compound & symmetry & system & method & remark & result \\
\hline
Sc in place of one Ni atom 1.4 Å below the Al-terminated NiAl(100) surface & - & - & BEEF-vdW on rescaled rev-vdW-DF2 geometries & the same calculation in rev-vdW-DF2 missed its lab check on pure metals; metastable, as a structure with a displaced host atom lies lower & seg. energy (ref. like site at depth 4.3 Å, negative favors this site) -0.79 eV \\
ZrN & Fm$\bar{3}$m & F_N at the (111) CTB with a cation twin plane & RPBE on r²SCAN geometries & not checked against measurements; the reference site may not be converged & E$_{seg}$ at the site nearest the fault plane, negative for binding 0.069 eV; E$_{seg}$ at the most stable site near the fault, negative for binding 0.015 eV \\
Zr & P6$_3$/mmc & Ru replacing Zr at the I$_2$ fault, (0001) plane, & r²SCAN & not checked against measurements; a lower structure may be missing & E$_{seg}$ at the site nearest the fault plane, negative for binding -0.001 eV; E$_{seg}$ at the most stable site near the fault, negative for binding -0.211 eV \\